Computed values

HgSnBrCl in No. 6 | HSE06 hybrid DFT | calculated band gap: 1.6 eV
Si2C2H3Cl5 in No. 2 | HSE06 hybrid DFT | calculated band gap: 6.5 eV
FrIrTeO6 in Imma | HSE06 hybrid DFT | calculated band gap: 1.3 eV
H2Se in No. 57 | r²SCAN+rVV10 | calculated band gap: 4.0 eV
Tl2UO2S2 in No. 12 | HSE06 hybrid DFT | calculated band gap: 1.9 eV
Cs2Nb4O11 in No. 74 | HSE06 hybrid DFT | calculated band gap: 4.6 eV; vs experiment: Cs2Nb4O11 (pyrochlore-like): band gap = 3.7 eV
CrMn2Fe6 in C2/m | r2SCAN meta-GGA | calculated band gap: 0.0 eV
AgAuZn in No. 44 | r2SCAN meta-GGA | calculated band gap: 0.0 eV
K6H2Cl3F in C2/m | HSE06 hybrid DFT | calculated band gap: 5.3 eV
Ho2O2(SO4) in C2/c | HSE06 hybrid DFT (remark: 4f levels left out) | calculated band gap: 7.1 eV
TiTa2 in No. 136 | r2SCAN meta-GGA | calculated band gap: 0.0 eV
TiAsSe in No. 71 | HSE06 hybrid DFT | calculated band gap: 0.0 eV
CsTm(SeO3)Cl2 in No. 14 | r2SCAN meta-GGA (remark: 4f levels left out) | calculated band gap: 5.0 eV
RbAgMgSe2 in Cmme | HSE06 hybrid DFT | calculated band gap: 2.8 eV
rhombohedral HoOF | r2SCAN meta-GGA (remark: 4f levels left out) | calculated band gap: 5.6 eV
C15H13Br4NO4 in P-1 | HSE06 hybrid DFT | calculated band gap: 3.3 eV
TlPb3Br7 in No. 12 | HSE06 hybrid DFT | calculated band gap: 3.4 eV
Ra2Cu2CmNbO8 in P4/mmm | HSE06 hybrid DFT | calculated band gap: 2.1 eV
BaAg3Sb2 in No. 12 | r²SCAN+rVV10 | calculated band gap: 0.0 eV
Zr2Fe2RhIrAl2 in No. 115 | r2SCAN meta-GGA | calculated band gap: 0.3 eV
Ag6(TeO6)(O2) in No. 148 | HSE06 hybrid DFT | calculated band gap: 0.7 eV
AgCuSe2 in No. 12 | HSE06 hybrid DFT | calculated band gap: 0.0 eV
ordered Rb1.5K0.5S in No. 115 | HSE06 hybrid DFT | calculated band gap: 3.0 eV
Rb3AlF6 in No. 12 | HSE06 hybrid DFT | calculated band gap: 8.5 eV
C3H14F2N2O13S2U2 in P21 | HSE06 hybrid DFT | calculated band gap: 4.4 eV
C11H16ClN3O6S2 in No. 2 | HSE06 hybrid DFT | calculated band gap: 4.2 eV
Sc2Ni5As3 in No. 36 | r2SCAN meta-GGA | calculated band gap: 0.0 eV
BaAuSeF in No. 67 | HSE06 hybrid DFT | calculated band gap: 2.4 eV
AgInCr2O8·2H2O in P-1 | HSE06 hybrid DFT | calculated band gap: 2.8 eV
ordered Rb0.6Li0.4F in No. 139 | HSE06 hybrid DFT | calculated band gap: 8.2 eV
Ca8SbAs5 in I-4 | HSE06 hybrid DFT | calculated band gap: 0.0 eV
Li2UPu3S6 in No. 12 | HSE06 hybrid DFT | calculated band gap: 0.0 eV